{"compound": "TiRhGa", "space_group": "P-62m", "method": "r2SCAN", "states at the Fermi level [per eV per atom]": 0.29}
{"compound": "B20 AuBe", "method": "r2SCAN", "states at the Fermi level per eV per atom of its element (Au 5d)": 0.085}
{"compound": "Ca₆Zn₂In", "space_group": "Immm, no. 71", "method": "r2SCAN", "plasma frequency [eV]": 2.39, "rms Fermi velocity [×10⁵ m/s]": 3.36, "resistivity times mean free path [×10⁻¹⁶ Ω m²]": 31.4, "lowest plasma frequency [eV]": 1.87, "highest plasma frequency [eV]": 2.78, "resistivity times mean free path along best axis [×10⁻¹⁶ Ω m²]": 24.6}
{"compound": "Ca₂NdBiO₆", "space_group": "R3, no. 146", "method": "r²SCAN shifted to the HSE06 gap", "refractive index at long wavelengths": 2.00, "electronic permittivity": 3.98, "refractive index at 589 nm": 2.06, "birefringence at long wavelengths": 0.044, "birefringence at 589 nm": 0.048, "Abbe number": 19}
{"compound": "Hf₂Mo₃Cr", "space_group": "R3̄m, no. 166", "method": "r2SCAN", "mean Bader basin volume (Hf) [Å³]": 15.0, "mean Bader basin volume (Mo) [Å³]": 19.8, "mean Bader basin volume (Cr) [Å³]": 14.4}
{"compound": "LiBaMnO₃", "space_group": "Cmcm, no. 63", "method": "r2SCAN", "mean spins with what they induce (Mn) [μB]": 3.95}
{"compound": "Mg₅Rh₂", "space_group": "Ibam, no. 72", "method": "r2SCAN", "resistivity times mean free path along worst axis [×10⁻¹⁶ Ω m²]": 16.6}
{"compound": "C4H20B20Te4", "space_group": "P-1", "method": "r²SCAN+rVV10", "mean Bader charge (C) [e]": -1.61, "mean Bader charge (H) [e]": -0.60, "mean Bader charge (B) [e]": 0.84, "mean Bader charge (Te) [e]": 0.40}
{"compound": "SrMg₂Al₂", "space_group": "I4/mmm, no. 139", "method": "r2SCAN", "mean Bader charge (Sr) [e]": 1.34, "mean Bader charge (Mg) [e]": 1.30, "mean Bader charge (Al) [e]": -1.98}
{"compound": "Ta₁₂WO₃₃", "space_group": "C2, no. 5", "method": "r2SCAN", "mean Bader charge (Ta) [e]": 3.06, "mean Bader charge (W) [e]": 3.01, "mean Bader charge (O) [e]": -1.20}
{"compound": "Sc3Pt2Ga9", "space_group": "Immm", "method": "r2SCAN", "formation energy [eV per atom]": -0.65}
{"compound": "SmMgPd", "space_group": "P-62m", "method": "r2SCAN", "remark": "metallic, and in good metals electrons carry most of the heat", "electronic thermal conductivity by Wiedemann Franz at 300 K [W/(m K)]": 12, "bulk over shear modulus": 3.52, "longitudinal sound speed [km/s]": 3.78, "transverse sound speed [km/s]": 1.71, "mean sound speed [km/s]": 1.93, "Debye temperature [K]": 204, "minimum lattice thermal conductivity [W/(m K)]": 0.51}